DFT results

palladium zinc arsenide Pd$_{14}$ZnAs [Amm2], neutral Pd vacancy (site 5 of 7), 32-atom cell by DFT (r2SCAN) → mean outward shift of the defect site's first shell of neighbours -0.046 Å, largest shift of a host atom 0.212 Å